| Compound | Symmetry | System | Theory | Remark | Result |
|---|---|---|---|---|---|
| α-cristobalite SiO2(101) surface with 4.9 single silanol groups per nm² | - | band of the O-H stretch of hydrogen-bonded OH bonded to Ge (mixed with the O-H stretch of hydrogen-bonded OH bonded to Si; the lower in wavenumber of 2 such; one mode per cell) at the reacting site before the step Ge-O-H* + Hf(NMe2)4 → Ge-O-Hf(NMe2)3* + HNMe2 (earlier: GeCl4 binds at O-H and loses Cl as HCl, then H2O replaces the grafted group's Cl with OH, releasing HCl (three times)), simulation cell of 1.6 nm² | rev-vdW-DF2 | such values missed their lab check in r2SCAN+rVV10 | harmonic vibrational wavenumber ν̃ 3201 cm^-1 |
| Ru(0001), with a quarter layer of O in hcp hollows (2×2) | - | band of the bend of CH bonded to two C and Pt (the 2nd highest in wavenumber of 7 such; one mode per cell) at the reacting site after the step Pt(MeCp)Me3 → Pt(MeCp)Me2* + Me*, 1.0 nm² cell | rev-vdW-DF2 | such values missed their lab check in r2SCAN+rVV10; the product may have lower forms | harmonic vibrational wavenumber ν̃ 1201 cm^-1 |
| non-crystalline HfO2 with fluorine at an areal density of 6.7 atoms/nm² | - | band of the Hf-F stretch of F bonded to two Hf (3 modes per cell), simulation cell of 1.2 nm² | r2SCAN+rVV10 | such values missed their lab check in r2SCAN+rVV10; one small patch, and a learned potential made the glass; less sure, as it couples to atoms that were held | mean harmonic wavenumber weighted by IR intensity 470 cm^-1 |
| zinc-blende InP | #216 | phosphorus-on-indium antisite, charge +1, Td symmetry, local vibrational mode: the 2nd highest of 4, mostly of atoms other than the defect's P, 3-fold degenerate, in a phonon gap | PBEsol at r2SCAN's lattice | its lab check passed, but had no case like this; the structure changed as it relaxed; the cell may be too small | harmonic frequency calculated in the 64-atom host supercell with one k-point 268 cm^-1 |
| amorphous InGaZnO4 surface model (OH coverage = 6.9 nm⁻²) | - | band of the bend of OH bonded to Ga and In (the higher in wavenumber of 2 such; one mode per cell) at the reacting site after the step O-H* + HfCl4 → O-HfCl3* + HCl, simulation cell of 1.2 nm² | r2SCAN+rVV10 | such values missed their lab check in r2SCAN+rVV10; one small patch, and a learned potential made the glass; the product may have lower forms | harmonic vibrational wavenumber ν̃ 1105 cm^-1; ω_harm (D in place of H) 813 cm^-1 |
| wurtzite ZnO | P63mc | N on O's site next to interstitial Li, charge 0, Cs symmetry, local vibrational mode: the 3rd highest of 6, mainly a stretch of Zn-N | RPBE at r2SCAN's lattice | its lab check passed, but had no case like this; may lie within the host's longitudinal optical band | ω_harm 608 cm^-1 |
| alpha-GaN | - | pair made of a fluorine interstitial and silicon replacing gallium, charge 0, Cs symmetry, local vibrational mode: the 10th highest of 10 found about its light atoms, in a phonon gap | r²SCAN | its lab check passed, but had no case like this; further local modes may be missing | ω_harm 383 cm^-1; harmonic frequency with the defect's ²⁸Si replaced by ³⁰Si 382 cm^-1 |
| 2H-WSe2 | - | pair made of oxygen replacing selenium and chlorine replacing selenium, 2H polytype, at the measured lattice, charge +1, C3v symmetry, local vibrational mode: the 4th highest of 4, mostly of atoms other than the defect's O and Cl, in a phonon gap | r²SCAN | its lab check passed, but had no case like this | ω_harm 160 cm^-1 |
| c-In2O3 | - | pair made of the oxygen self-interstitial and silicon replacing indium, charge -1, C1 symmetry, local vibrational mode: the 4th highest of 6 found about its light atoms, mainly a stretch of O-Si | r²SCAN | its lab check passed, but had no case like this; further local modes may be missing | ω_harm 801 cm^-1; harmonic frequency with the defect's ²⁸Si replaced by ³⁰Si 797 cm^-1; ¹⁸O-labelled mode wavenumber in the harmonic approximation (label replacing one ¹⁶O at 1.66 Å from the Si of the defect) 775 cm^-1 |
| bare Ir(111) | - | gain peak (mostly the antisymmetric deformation of CH3 bonded to Pt) in the infrared difference spectrum (after less before, reacting groups only, field normal to the surface, 20 cm-1 line width) of the step Pt(MeCp)Me3 → C9H15Pt* + H* (Pt(MeCp)Me3 dissociates at a C-H bond of the ring's methyl), 1.0 nm² cell | r2SCAN+rVV10 | such values missed their lab check in r2SCAN+rVV10; the product may have lower forms | harmonic vibrational wavenumber ν̃ 1441 cm^-1 |
| adsorbate-free Mo(110) | - | band of the symmetric Mo-C stretch of CH3 bonded to three Mo (one mode per cell) at the reacting site before the step Me* + H* → CH4 (earlier: CH4 dissociates at a bond to H), simulation cell of 1.1 nm² | GGA-PBEsol | such values missed their lab check in r2SCAN+rVV10 | harmonic vibrational wavenumber ν̃ 406 cm^-1 |
| clean Si(100)-p(2×2) with buckled dimers | - | band of the N-C stretch of CH2 bonded to C and N (mixed with the C-C stretch of CH3 bonded to C; the lower in wavenumber of 2 such; 2 modes per cell) at the reacting site after the step Hf(NEtMe)4 → Hf(NEtMe)3* + NEtMe*, simulation cell of 1.2 nm² | GGA-PBEsol | the product may have lower forms | mean harmonic wavenumber weighted by IR intensity 846 cm^-1 |
| romarchite (SnO) | - | pair made of a hydrogen interstitial and a vacancy on the tin sublattice, charge -1, C1 but nearly Cs symmetry, local vibrational mode: the 3rd highest of 3, a bend or wag of H across its bond to O | r²SCAN | - | ω_harm 729 cm^-1; harmonic frequency with the defect's H replaced by D 555 cm^-1; ¹⁸O-labelled mode wavenumber in the harmonic approximation (label replacing one ¹⁶O at 0.97 Å from the H of the defect) 726 cm^-1 |
| diamond-cubic Ge | #227 | pair made of a hydrogen interstitial and a substitutional aluminum impurity, at the measured lattice, charge 0, Cs symmetry, local vibrational mode: the highest of 5, an asymmetric Ge-H-Al stretch | RPBE | the cell may be too small; rough, as the stretch pulls hard on its neighbours | harmonic frequency calculated in the 64-atom host supercell with one k-point 1850 cm^-1 |
| CuAu-type GaInAs2 | - | pair made of a vacancy on the arsenic sublattice and beryllium replacing gallium, In and Ga in alternate (001) planes (the real alloy is mostly random), charge +2, Cs symmetry, local vibrational mode: the highest of 3, mainly a stretch of As-Be | PBEsol at r2SCAN's lattice | - | harmonic frequency calculated in the 64-atom host supercell with one k-point 533 cm^-1 |
| one-third dissociated H2S monolayer on zinc-blende ZnS(110) (one molecule per surface Zn, fragments SH and H) | - | band of the scissor of SH2 bonded to Zn (3 modes per cell) at the reacting site before the step S-H* + SiMe3(NMe2) → S-SiMe3* + HNMe2, simulation cell of 1.2 nm² | rev-vdW-DF2 | - | mean harmonic wavenumber weighted by IR intensity 1130 cm^-1 |